Calculated properties

At the r²SCAN level, Ca2AgGe (P4/mmm) shows a density of electronic states at εF of 0.35 per eV per atom. At the r²SCAN level, VMoSb4 (Cm) shows a density of electronic states at εF of 0.22 per eV per atom. According to r²SCAN, rhombohedral Ba8RhAg6 (R-3) has a density of electronic states at εF of 0.65 per eV per atom. At the r²SCAN level, orthorhombic Sc11Pt4In9 (Cmmm) shows a density of electronic states at εF of 0.40 per eV per atom. According to r²SCAN, orthorhombic SrNi2Rh (Pmmn) has a density of electronic states at εF of 0.98 per eV per atom. At the r²SCAN level, orthorhombic CaPdGa2Ge (Imm2) shows a density of electronic states at εF of 0.29 per eV per atom. According to r²SCAN, FePd2Pt (P4/mmm) has a density of electronic states at εF of 0.67 per eV per atom. At the r²SCAN level, hexagonal LaPdIn (P-62m) shows a density of electronic states at εF of 0.91 per eV per atom. At the r²SCAN level, tetragonal Ta2NiRh (I4/mmm) shows a density of electronic states at εF of 0.70 per eV per atom. At the r²SCAN level, orthorhombic CaLaRh2Ga4 (Amm2) shows a density of electronic states at εF of 0.45 per eV per atom. According to r²SCAN, orthorhombic Sc3Fe (Immm) has a density of electronic states at εF of 0.81 per eV per atom. At the r²SCAN level, tetragonal VMnNi2 (P4/mmm) shows a density of electronic states at εF of 0.38 per eV per atom. According to r²SCAN, Ca4Hg3Sb (I4/mmm) has a density of electronic states at εF of 0.34 per eV per atom. According to r²SCAN, Gd2PdSi3 (P6/mmm) has a density of electronic states at εF of 0.37 per eV per atom. At the r²SCAN level, orthorhombic ZrGe3 (Cmcm) shows a density of electronic states at εF of 0.24 per eV per atom. At the r2SCAN+rVV10 level, rhombohedral ScZr4Te8 (R-3m) shows a density of electronic states at εF of 0.47 per eV per atom.